First-principles data

* In1 La1 Pd1 (space group P-62m, No. 189), (10-10) face, 6.6 Å thick: DFT (PBEsol) surface energy γ 1.18 J/m²
* As1 Bi3 Se3 (space group P2_1/m, No. 11): HSE06 hybrid DFT theoretical bandgap energy 0.90 eV
* In1 Ir1 Rh1 Zr1 (space group I-4m2, No. 119), Cu_Ir, on 1 of 8 sublattice sites: optB88-vdW (remark: doubtful: it includes the strain energy of another functional's geometry) substitutional energy 1.33 eV
* CdZn5S6 (space group R3), neutral S interstitial, 24-atom cell: HSE12 theoretical largest eigenvalue gap in the neighborhood of the Fermi level 3.359 eV, theoretical ε(lowest unoccupied) − ε(highest occupied) 3.359 eV
* C1 Cu1 Y1 (space group P4_2/mmc, No. 131): optPBE-vdW theoretical bandgap energy 0.00 eV
* K2MnHgCl6 (space group P-1), (110) surface, 7.2 Å film: r²SCAN+rVV10 (remark: not the ground state) E_vac − E_VBM 6.45 eV
* HfNb2Al2 (space group P4/mbm), Hg substituting for Al, 1 in 12: r²SCAN-L near-Fermi-level density of states (DOS, window half-width ≈ 0.4 eV) 0.716 states/eV per atom
* Co1 Cs2 F1 S2 (space group P-3m1, No. 164), F_i^{0}, periodic cell with 24 atoms: r2SCAN meta-GGA largest on-site spin moment 0.103 μ_B
* Fe1 N1 Zr3 (space group Cmcm, No. 63), Ga_Fe, on 1 of 6 sublattice sites: r2SCAN meta-GGA (remark: doubtful: a missing or small moment may come from starting with too little spin, or none) substitutional energy -1.49 eV
* Fe2 P2 U1 (space group P4/nmm, No. 129), Mn_Fe (4-fold site), doped with 12.5% manganese: DFT (PBEsol) (remark: doubtful: the average over energy may be far from the value at the Fermi level itself, and can even change the other way) near-Fermi-level density of states (DOS, window half-width ≈ 0.4 eV) 1.292 states/eV per atom
* antifluorite magnesium silicide, Pb_Mg, on 1 of 16 sublattice sites: r²SCAN+SOC (remark: doubtful: it includes the strain energy of another functional's geometry) substitutional energy 1.61 eV
* ordered Sn0.6Ge0.4SSe (space group Cm, No. 8): SevenNet-l3i5+D3(BJ) (machine-learned potential) formation enthalpy -0.36 eV atom⁻¹